{"formula": "cubic AsB", "case": "substitutional S on the As site, zero net charge, N↑ − N↓ = 1", "xc": "HSE06 hybrid DFT", "remark": "from a small supercell, whose images affect the defect strongly; the force constants are rough", "minimum principal value of the onsite force-constant tensor Φii of the sulfur atom [eV/Å²]": 9.3, "middle eigenvalue of the on-site force-constant matrix of S [eV/Å²]": 17.8, "largest eigenvalue of the on-site force-constant matrix of S [eV/Å²]": 17.8}